Simulation summary

crystal	system	theory	remark	electron kinetic energy at the ionisation cross-section peak (E_peak) [eV]
gaseous B(iPr)Cl2	name: dichloro(isopropyl)borane	binary-encounter-Bethe (BEB) theory on G0W0 levels//ωB97X-D3(BJ)	not checked against measurements	71
gaseous GaMe2(GeH3)	name: (germyl)dimethylgallium	binary-encounter-Bethe (BEB) theory on G0W0 levels//ωB97X-D3(BJ)	not checked against measurements	66
gaseous SF5	name: sulfur pentafluoride	binary-encounter-Bethe (BEB) theory on G0W0 levels//ωB97X-D3(BJ)	not checked against measurements	118
gaseous B(OH2)	name: aquaboron	binary-encounter-Bethe (BEB) theory on G0W0 levels//ωB97X-D3(BJ)	not checked against measurements	63
gaseous CF3CHFCF3	name: 1,1,1,2,3,3,3-heptafluoropropane	binary-encounter-Bethe (BEB) theory on G0W0 levels//ωB97X-D3(BJ)	not checked against measurements	118
gaseous ZnMe(NHMe)	name: methyl(methylamido)zinc	binary-encounter-Bethe (BEB) theory on G0W0 levels//ωB97X-D3(BJ)	not checked against measurements	81
gaseous SnH3(SMe)	name: trihydrido(methanethiolato)tin	binary-encounter-Bethe (BEB) theory on G0W0 levels//ωB97X-D3(BJ)	not checked against measurements	60